Computed values

Formula  Case  Functional  Remark  Energy of the transition state with respect to the separated reactants [eV]
clean (100)-oriented TiN surface  reaction triazole → C2H2N3* + H* (by N-H scission, on the surface's metal atoms; triazole = 1,2,4-triazole), 1.16 nm² cell  RPBE//r2SCAN+rVV10  r2SCAN+rVV10 missed its lab check on barriers  0.88